Simulation summary

compound  system  method  remark  net rise of the NH3 over the first 134.8 fs [angstrom]
GaN(0001) with 0.75 ML NH2 and 0.25 ML NH3 on top Ga sites  recoil ejection of NH3 from the surface, T = 0 K, supercell area 1.05 nm², one trajectory following a 2.521 eV outward normal recoil of the whole NH3 species, with its N atom 0.55 Å deeper than the topmost atom and 1 N–Ga bond to the surface  r²SCAN molecular dynamics  may be off, as the trajectory didn't conserve energy well  3.50